According to r²SCAN+D3(BJ), NbSnS₄ [C2/m] has a formation energy of -0.84 eV per atom. According to SOGGA, PdNi₆Au₃Sn₂ [P3̄m1] (remark: doubtful: it includes the strain energy of another functional's geometry) has a formation energy of -0.12 eV per atom. At the HSE06 level, Ca₄ZnTe₄S [Immm] shows a formation energy of -1.54 eV per atom. According to r²SCAN, Li₅BiO₅ [C2/m] has a formation energy of -1.83 eV per atom. At the PBEsol level, Sc₄SnAsTe₂ [P2/m] shows a formation energy of -1.13 eV per atom. According to BEEF-vdW, GdCuSi [P4/nmm] has a formation energy of -0.59 eV per atom. According to MACE-MPA-0 (machine-learned potential), Sr₃Sc₂ZrO₉ [P3̄m1] has a formation energy of -3.06 eV per atom. According to WC, Zn₃PbTe₄ [P4̄3m] has a formation energy of -0.15 eV per atom. At the PBEsol level, Pb₃Mg₂S₄Se [R3m] shows a formation energy of -0.85 eV per atom. At the MACE-MPA-0 (machine-learned potential) level, CoRuNiSi₆ [P3m1] shows a formation energy of -0.39 eV per atom. At the MS1 level, SnBr₂I₂ [C2/c] (remark: doubtful: it includes the strain energy of another functional's geometry) shows a formation energy of -0.61 eV per atom. According to PBEsol, Ti₄CoCu₃ [Pmm2] has a formation energy of -0.12 eV per atom.